Simulation summary

formula	space group	case	theory	calculated lowest direct bandgap [eV]
AcAt3	-	thin film exposing the (0001) face, around 12 angstroms thick, outermost astatine swapped out for bromine	sX-LDA	2.846
LaFAt2	R3m, rhombohedral	-	rVV10	1.932
WMoS3Se	C2/m, monoclinic	nanosheet, 3 layers thick	vdW-DF-cx	1.474
Al2BPAs2	P3m1, trigonal	(11-20)-oriented surface, 5.6-Å-thick slab	HSE06	0.840
AuSnInSe3	Cmcm, orthorhombic	(010)-oriented surface, 13.9-Å-thick slab	GW (G₀W₀@PBE)	1.626
AgGe2As3	Cc, monoclinic	(010)-oriented surface, 12.2-Å-thick slab	r2SCAN	0.256
Ba2Ta2O7	C2/m	(110) surface, 18.6 Å film	HSE06	5.411
MgPbS2	R-3m	(11-20) surface, 7.8 Å film	HSE06	2.917